Simulation summary

- Ag8SF6 (R-3), +1.5% biaxial strain in the (10-10) plane: r²SCAN+rVV10 volume 15.6 Å3/atom
- Tl2LiAgThO4 (Cm, #8): HSE06 volume 20.7 Å3/atom
- TiRh5 (Cmmm): r²SCAN volume 13.9 Å3/atom
- CsK2AsO4 (I-42m, #121), external pressure of 5 GPa: r²SCAN volume 18.0 Å3/atom
- Ba3Lu2S6 (I4/mmm, #139): LDA volume 27.4 Å3/atom
- In3PAs2 (Pmm2, #25): PET-OMat-S+D3(BJ) (machine-learned potential) volume 27.5 Å3/atom
- CuGe2As3 (Cc, #9): GGA-PBEsol volume 21.8 Å3/atom
- IrPdCuAl (F-43m, #216), uniaxial strain ε = +1% along [110]: r²SCAN volume 13.4 Å3/atom